formula & symmetry & system & functional & remark & result \\
\hline
MnP-type IrSi & Pnma & (001) surface, 12.5 Å film & PBE & - & density of states within about 0.2 eV of the Fermi level 0.476 states/eV per atom \\
beta-Sn & - & (100) slab, 14.8 Å thick layer & PBE & - & density of states within about 0.2 eV of the Fermi level 0.578 states/eV per atom \\
CoFe & P-6m2, no. 187 & (11-20) slab, 4.9 Å thick layer & PBE & doubtful & density of states within about 0.2 eV of the Fermi level 2.842 states/eV per atom \\
MgPb & R-3m, no. 166 & (11-20) slab, 8.9 Å thick layer & PBE & - & density of states within about 0.2 eV of the Fermi level 0.529 states/eV per atom \\
TiSi & Cmmm, no. 65 & - & LDA & - & density of states within about 0.2 eV of the Fermi level 0.523 states/eV per atom \\
HfZrTiN3 & Imm2 & (010) surface, 6.7 Å film & PBEsol & - & density of states within about 0.2 eV of the Fermi level 0.346 states/eV per atom \\
TaNiAl2 & I-4m2, no. 119 & (100) slab, 7.5 Å thick layer & PBE & - & density of states within about 0.2 eV of the Fermi level 0.766 states/eV per atom \\
MoGeSi & I4mm, no. 107 & - & PBE & - & density of states within about 0.2 eV of the Fermi level 0.136 states/eV per atom; shear modulus (Hill average) 149.9 GPa; Young's modulus (Hill average) 352.4 GPa; elastic constant C11 339.3 GPa; elastic constant C12 111.5 GPa; elastic constant C13 85.47 GPa \\
monoclinic CoGe & - & - & PBEsol & - & density of states within about 0.2 eV of the Fermi level 0.561 states/eV per atom \\
TiS2 & P-3m1, no. 164 & 2D sheet, 2 ML & rVV10 & doubtful & density of states within about 0.2 eV of the Fermi level 0.136 states/eV per atom \\
hcp Ru & - & (10-10) slab, 9.3 Å thick layer & LDA (VWN) & - & density of states within about 0.2 eV of the Fermi level 1.275 states/eV per atom \\
Mg5Ge & R32, no. 155 & - & PBEsol & - & density of states within about 0.2 eV of the Fermi level 0.412 states/eV per atom \\